Computed values

Compound & Space group & Theory & Remark & ΔE$_{mix}$ vs. P3112 VAlBi and P3112 VAlSb [meV atom⁻¹] \\
\hline
monoclinic V$_3$Al$_3$Bi$_2$Sb & C2, #5 & TPSS & doubtful: it includes the strain energy of another functional's geometry & 8.026 \\